Simulation summary

Calculations on B2 AlRu (space group Pm-3m) with RPBE (remark: not checked against measurements) yield a squared Drude plasma energy of 57.3 eV². With RPBE, we obtain for Cu3Au-type Ir3Zr (remark: not checked against measurements) a squared Drude plasma energy of 35.2 eV². Calculations on B2 MgRh with r2SCAN + SOC (remark: not checked against measurements) yield a squared Drude plasma energy of 50.8 eV². Calculations on Ag2AlSc (space group Fm-3m) with RPBE (remark: not checked against measurements) yield a squared Drude plasma energy of 21.7 eV². Calculations on MoIr3 (space group P63/mmc) with r2SCAN + SOC (remark: not checked against measurements) yield a squared Drude plasma energy (along a) of 25.6 eV² and a squared Drude plasma energy (along c) of 28.3 eV². Calculations on LuOs2 (space group P63/mmc) with r2SCAN + SOC (remark: not checked against measurements) yield a squared Drude plasma energy (along a) of 7.51 eV² and a squared Drude plasma energy (along c) of 17.9 eV². With r2SCAN + SOC, we obtain for hexagonal Pd2Si (remark: not checked against measurements) a squared Drude plasma energy (along a) of 17.3 eV² and a squared Drude plasma energy (along c) of 25.3 eV². With r2SCAN + SOC, we obtain for Os (space group P63/mmc) (remark: not checked against measurements) a squared Drude plasma energy (along a) of 58.0 eV² and a squared Drude plasma energy (along c) of 83.3 eV². With DFT-PBEsol, we obtain for NbPd2 (space group Immm) (remark: not checked against measurements) a squared Drude plasma energy (along a) of 51.8 eV², a squared Drude plasma energy (along b) of 38.0 eV² and a squared Drude plasma energy (along c) of 19.5 eV². Calculations on CaCu5 (space group P6/mmm) with DFT (r2SCAN) (remark: not checked against measurements) yield a squared Drude plasma energy (along a) of 31.0 eV² and a squared Drude plasma energy (along c) of 67.2 eV². With r2SCAN + SOC, we obtain for Au3Cd (space group Pm-3m) (remark: not checked against measurements) a squared Drude plasma energy of 69.2 eV². With DFT-PBEsol, we obtain for ZrAu3 (space group Pmmn) (with the a axis shorter than b) (remark: not checked against measurements) a squared Drude plasma energy (along a) of 16.2 eV², a squared Drude plasma energy (along b) of 29.1 eV² and a squared Drude plasma energy (along c) of 12.4 eV². With RPBE, we obtain for D019 Ni3Sn (remark: not checked against measurements) a squared Drude plasma energy (along a) of 9.58 eV² and a squared Drude plasma energy (along c) of 24.0 eV². With DFT-PBEsol, we obtain for α-Ca (remark: not checked against measurements) a squared Drude plasma energy of 17.0 eV². With DFT-PBEsol, we obtain for L21 AlCu2Ti (remark: not checked against measurements) a squared Drude plasma energy of 22.5 eV². With r2SCAN + SOC, we obtain for D022 Ga3Hf (remark: not checked against measurements) a squared Drude plasma energy (along a) of 32.4 eV² and a squared Drude plasma energy (along c) of 26.5 eV². With RPBE, we obtain for CuInPt2 (space group P4/mmm) (remark: not checked against measurements) a squared Drude plasma energy (along a) of 18.1 eV² and a squared Drude plasma energy (along c) of 33.0 eV². With DFT-PBEsol, we obtain for Ru2Si (space group Pnma) (remark: not checked against measurements) a squared Drude plasma energy (along a) of 8.90 eV², a squared Drude plasma energy (along b) of 18.7 eV² and a squared Drude plasma energy (along c) of 10.8 eV². Calculations on In3Mg (space group Pm-3m) with r2SCAN + SOC (remark: not checked against measurements) yield a squared Drude plasma energy of 75.0 eV². Calculations on D022 Al3Ta (D0₂₂ phase) with r2SCAN + SOC (remark: not checked against measurements) yield a squared Drude plasma energy (along a) of 2.39 eV² and a squared Drude plasma energy (along c) of 1.79 eV². Calculations on Cu2GeLi (space group Fm-3m) with DFT (r2SCAN) (remark: not checked against measurements) yield a squared Drude plasma energy of 59.4 eV². With DFT-PBEsol, we obtain for AuCu3-type MgPd3 (remark: not checked against measurements) a squared Drude plasma energy of 35.9 eV². Calculations on LuRu (space group Pm-3m) with r2SCAN + SOC (remark: not checked against measurements) yield a squared Drude plasma energy of 52.5 eV². Calculations on HfNi2Si2 (space group I4/mmm) with DFT-PBEsol (remark: not checked against measurements) yield a squared Drude plasma energy (along a) of 22.3 eV² and a squared Drude plasma energy (along c) of 42.9 eV².